The (11-20) surface of CdHgZnS3 in P3m1 (8.0 Å film) was studied in DFT-PBEsol, where its electron affinity equals 4.44 eV.